Task: estimate the transition-state theory with Eckart tunneling on ωB97M-V//ωB97X-D3(BJ) result for the metathesis reaction ScBr3 + SiH2I2 → ScBr2I + SiH2BrI in the gas phase (remark: not checked against measurements).
Answer: log10 P_rxn (per collision, T = 100 °C, high-pressure limit) -8.2, log10 P_rxn (per collision, T = 200 °C, high-pressure limit) -7.7, log10 P_rxn (per collision, T = 300 °C, high-pressure limit) -7.4 and log10 P_rxn (per collision, T = 400 °C, high-pressure limit) -7.1

Q: What does r²SCAN with HSE06 band edges give for interstitial F in Ga7AlAs8 (F-43m) (an ordered alloy, in the growth that favours it most, with chemical potentials relative to the elements of -4.75 eV for F) (remark: a lower state may be missing; not checked against measurements)?
A: The formation energy at the VBM for charge state +1 is 2.53 eV, the formation energy at the VBM for charge state -1 is 2.70 eV and the ΔH_f (E_F = E_VBM + E_g/2) is 1.96 eV.

Q: What does LC-ωPBE-D3(BJ)/SMD//B3LYP-D4 give for the aqueous cleavage of the Si-Si bond of SiHF-Si on an edge of a ten-atom cage cut from silicon and capped with H, as on a (100) face (a cluster model of silicon) by F⁻ with NH4⁺ (3 further explicit waters, etchant at 1 mol/L, its parts already together, associative path) (remark: this method missed its lab check; no saddle was found, so a constrained structure stands in for it)?
A: The Gibbs energy of activation Δ‡G for TS1 measured from the isolated reactants (formation of the Si-F bond, 25 °C) is 28.7 kJ/mol.

Task: estimate the HSE06 + one-dimensional multiphonon theory result for a pair made of a vanadium-for-Si substitution and a Cl-for-C substitution in 4H-SiC (on h-site C and h-site Si, spin moment 2 μB for charge 0 and 3 μB for charge -1, metastable state at charge 0) (remark: the spin is unsure; depends on the cell's size; such values missed their lab check badly, and real capture can be far faster).
Answer: σ_n(T = 300 K) for direct multiphonon capture of an electron at a defect of charge 0 3.9e-14 cm², σ_n(T = 150 K) for direct multiphonon capture of an electron at a defect of charge 0 5.4e-14 cm², σ_n(T = 450 K) for direct multiphonon capture of an electron at a defect of charge 0 3.2e-14 cm², C_n (300 K, direct multiphonon capture, defect charge q = 0 before capture) 7.7e-07 cm³/s and thermal activation energy of σ_n near 300 K, electron capture at q = 0 -0.01 eV

Q: What does r²SCAN give for a Zn atom (bonded to 4 O; 2.81 Å from the defect) at an O vacancy holding one H (charge +1; as H on metal; the missing O was bonded to 1 In and 2 Zn; nearest metals Zn at 1.7 Å, Zn at 1.7 Å, Zn at 2.8 Å, In at 3.0 Å and In at 3.3 Å) in a-In–Ga–Zn–O with cation ratio In:Ga:Zn = 1:1:4 (remark: not checked against measurements; a learned potential made the glass; includes a lasting rearrangement of the glass; without the cell's charged background, about 0.2 eV higher per unit of positive charge; with the core hole its sign may differ)?
A: The initial-state contribution to the Zn 1s binding energy shift from the average over Zn atoms in the defect-free film is -0.34 eV and the Zn 1s binding energy shift in the initial-state approximation, relative to the same atom without the defect is -0.36 eV.

Q: What does r²SCAN give for an O atom (bonded to 2 In, 1 Ga and 1 Zn; 2.82 Å from the defect) at interstitial H (charge -1; as a hydroxyl; nearest metals In at 2.6 Å, In at 2.7 Å, In at 2.8 Å, Zn at 3.2 Å and In at 3.2 Å) in a-In–Ga–Zn–O with cation ratio In:Ga:Zn = 4:1:1 (remark: not checked against measurements; a learned potential made the glass; it may ionize in a larger cell; metals trap two of the electrons, and in HSE06 such forms are almost never as stable as charge +1; without the cell's charged background, about 0.2 eV higher per unit of positive charge; with the core hole its sign may differ)?
A: The initial-state contribution to the O 1s binding energy shift from the average over O atoms in the defect-free film is 0.31 eV and the O 1s binding energy shift in the initial-state approximation, relative to the same atom without the defect is 0.02 eV.

Task: estimate the r²SCAN with HSE06 band edges result for the P_{i} defect in cubic La2O3 (Ia-3) (dopant-favourable growth limit, μ_P − μ_P(elemental) = -0.62 eV) (remark: a lower state may be missing; not checked against measurements).
Answer: formation energy at the VBM for charge state -3 13.41 eV and ΔH_f (E_F = E_VBM + E_g/2) 1.05 eV

Task: estimate the HSE06 result for interstitial H in a non-crystalline In-Si-Zn mixed oxide (In:Si:Zn = 3:1:2 by moles of metal) (number of atoms: 145, sample index: 2, Fermi level: CBM, reference: ½H2) (remark: a learned potential made the glass; the activation energy is too high, to judge by measurements on In-Ga-Zn oxides).
Answer: sum of the lowest formation energy and the long-range migration barrier, charge +1 0.38 eV